| Compound | Symmetry | System | Method | Remark | Result |
|---|---|---|---|---|---|
| Sc4AsSe3 | Cmmm, orthorhombic | - | GGA-PBEsol | - | DOS within ~0.2 eV of E_F 0.471 states/eV per atom |
| anti-Ruddlesden–Popper Ca4As2O | I4/mmm, tetragonal | - | HSE06 hybrid DFT | - | calculated lowest direct bandgap 2.206 eV |
| W6Ni7 | R-3m, rhombohedral | +1.5% equibiaxial strain in (0001) | GGA-PBEsol | - | volume 13 Å3/atom |
| Ti3HfCN3 | P4/mmm, tetragonal | - | vdW-DF2 | - | calculated energy band gap 0.0 eV |
| Sr2LaRuO6 | P-1, triclinic | - | vdW-DF-cx | doubtful: it includes the strain energy of another functional's geometry | E_f -2.7 eV/atom |
| BiSF | Pnma, orthorhombic | - | r2SCAN+D3(BJ) | - | B_0 50 GPa |
| Fr3HF2 | P-3m1 | - | r2SCAN+SOC | - | electron effective mass m* 0.38 mₑ |
| Hg3TeSe2 | Cmc2_1, orthorhombic | uniaxial strain ε = -2% along [001] | GAM | - | calculated energy band gap 0.0 eV |